| formula | case | theory | remark | core-level Si 2p3/2 binding energy (from the Fermi level, calibrated to one measured line) [eV] | core-level Si 2p3/2 binding-energy shift (relative to the substrate's own line) [eV] | initial-state part of the Si 2p3/2 shift (relative to the substrate's own line) [eV] | final-state (screening) part of the Si 2p3/2 shift (relative to the substrate's own line) [eV] |
|---|---|---|---|---|---|---|---|
| uncovered (111) face of CoSi₂ with a terminal silicon–cobalt–silicon trilayer | surface Si atom (bonded to H, 3 Co and 3 Si; 0.1 Å below the adsorbate-free surface's top heavy atom) beside reacted SiH3(NEt2) (split into C4H12NSi (on Co and Si) and H (on Co and Si)), coverage 0.91 per nm² | r2SCAN ΔSCF on r2SCAN+rVV10 geometries | its lab check passed, but had no case like this; other products may be lower | 99.16 | -0.22 | -0.07 | -0.15 |